Simulation summary

With PBE+D3(BJ), we obtain for SnPt3S8 [P-3m1] (remark: doubtful: the gap is so narrow that the bands may be inverted) a directional harmonic mean hole mass ⟨1/m_h*⟩⁻¹ of 0.384 m₀.
Calculations on the (0 0 1) surface of B20 nickel monosilicide [P2_13] (d_slab = 11.2 Å) with r2SCAN+rVV10 yield a density of electronic states g(E) within roughly 0.2 eV on either side of the Fermi level of 0.316 states/eV per atom.
With DFT (PBE), we obtain for a neutral Hf vacancy (next to 6 N) in Hf4CN3 [Pm-3m] (32-atom cell) a density of electronic states g(E) within roughly 0.4 eV on either side of the Fermi level of 0.222 states/eV per atom.
Calculations on the (100) surface of Hf2VC3 [C2/m] (6.8 Å film) with DFT (PBE) yield an E_vac − E_F of 3.88 eV.
Calculations on a neutral In vacancy (site 1 of 6) in In6PAs5 [P3m1] (36-atom cell, from the pure elements) with r2SCAN+D3(BJ)-ATM (remark: doubtful: it includes the strain energy of another functional's geometry) yield a formation energy E_f of 3.98 eV.
Calculations on a neutral vacant Sb site (VSb) in K2SbNbO6 [Pmm2] (supercell size: 40 atoms) with DFT (PBEsol) yield a largest local spin magnetic moment μ_spin of 0.512 μB.
With SevenNet-l3i5 (machine-learned potential), we obtain for In4GaPAs4 [R3m] an elastic tensor component C44 of 21.46 GPa.
Calculations on a 2D form of HfSnS4 [C2/m] (2 ML) with DFT-LDA yield an ionization energy of 6.67 eV.
Calculations on an I dopant on a Se site (ISe) in Pb3S2Se [I4/mmm] (1-in-5 replacement) with DFT-LDA yield a calculated max. energy gap near E_F of 0.335 eV and a calculated gap between the highest occupied and lowest unoccupied levels of 0.000 eV.
With r2SCAN+rVV10, we obtain for W2MoS3Se3 [Cm] (remark: doubtful) an electron effective mass m* of 0.54 m₀.
Calculations on the (11-20) surface of SnGe2SeTe2 [P3m1] (d_slab = 4.2 Å) with DFT (PBEsol) yield an ionization energy of 4.83 eV.
Calculations on ordered Si0.5Ge0.25Sn0.25 [R3m] with DFT-LDA (remark: doubtful: it includes the strain energy of another functional's geometry) yield an enthalpy of formation of 0.10 eV atom⁻¹.
Calculations on FeCoO4 [P2/m] with PBE+D3(BJ) yield an enthalpy of formation of -0.98 eV atom⁻¹.
Calculations on a 2D form of Ta2MoO8 with r2SCAN meta-GGA yield an enthalpy of formation of -2.48 eV atom⁻¹.
With r2SCAN meta-GGA, we obtain for the (1 1 0) surface of antifluorite lithium sulphide [Fm-3m] (d_slab = 6.1 Å) an ionization energy of 5.54 eV.
Calculations on Sn2PtSSe5 [Cm] with r2SCAN meta-GGA (remark: doubtful) yield a directional harmonic mean hole mass ⟨1/m_h*⟩⁻¹ of 0.609 m₀.
With DFT (PBE), we obtain for PdPb2 [I4/mcm] a density of electronic states g(E) within roughly 0.4 eV on either side of the Fermi level of 0.475 states/eV per atom.
With DFT (PBE), we obtain for a sheet of Pt2Se3Te [P3m1] (3 layers) a density of electronic states g(E) within roughly 0.2 eV on either side of the Fermi level of 0.259 states/eV per atom.
Calculations on a Zn dopant on an Al site (ZnAl) (site 1 of 2) in NbWMo2Ru2Al2 [P-4m2] (Zn doping level: 12.5%) with DFT (PBEsol) yield a density of electronic states g(E) within roughly 0.4 eV on either side of the Fermi level of 0.907 states/eV per atom.
With DFT (PBE), we obtain for the (11-20) surface of Cd5S3Se2 [R-3m] (5.9 Å film) a density of electronic states g(E) within roughly 0.2 eV on either side of the Fermi level of 0.380 states/eV per atom.
With DFT-LDA, we obtain for the (0 0 1) surface of V2Cl [C222] (d_slab = 11.5 Å) (remark: doubtful: it includes the strain energy of another functional's geometry) a specific surface energy of 4.42 J/m².
With PW91, we obtain for Sb substituting for Te in PtTe [R-3m] (under +1% of biaxial strain in the (0001) plane, 1 in 14) a density of electronic states g(E) within roughly 0.4 eV on either side of the Fermi level of 0.451 states/eV per atom.
Calculations on the (1 1 0) surface of MoFePt2 [P4/mmm] (d_slab = 3.8 Å) with DFT (PBEsol) yield a magnetization M of 0.88 Bohr magnetons per atom.
Calculations on the (10-10) surface of InGa2P3 [P63mc] (6.8 Å film) with DFT (PBEsol) yield an ionization energy of 5.13 eV.